Simulation summary

tetragonal SrTiO3 (space group I4/mcm), Au on Ti's site, charge -2, spin 1/2, about C1 symmetry, nucleus: Au with 6 O at 2.09 to 2.33 Å, part of the defect and with the most spin / PBEsol on HSE06 geometries (remark: transition-metal guests' couplings missed their lab check; this charge is never the stable one; some of the distortion may be the host's own; the orbital term is left out, and may be large) / A_iso(¹⁹⁷Au): -108 MHz / gold-197 anisotropic hf parameter b (A∥ = a + 2b): -22.1 MHz
diamond cubic Si (space group Fd-3m), Au on Si's site next to interstitial Li, charge +1, spin 3/2, about C3v symmetry, nucleus: Au with 4 Si at 2.42 to 2.47 Å and 1 Li at 2.47 Å, part of the defect and with the most spin / r2SCAN on HSE06 geometries (remark: transition-metal guests' couplings missed their lab check; the ground state is unsure; the orbital term is left out, and may be large) / A_iso(¹⁹⁷Au): -29.0 MHz / gold-197 anisotropic hf parameter b (A∥ = a + 2b): 0.24 MHz